First-principles data

crystal, symmetry, functional, result, observed
CdAs₂, #98, DFT-HSE06, theoretical smallest valence-to-conduction band separation at the same k-point 1.50 eV; theoretical band gap including spin-orbit coupling 0.92 eV; mass per unit volume 5.69 g/cm³; energy above the convex hull of competing phases 6 meV atom⁻¹, "band gap = 1.0 eV (approximate value, crystalline), density = 5.88 g/cm³ (tetragonal)"
VCu₄O₄, #11, DFT-HSE06, net magnetization 0.00 Bohr magnetons per atom, -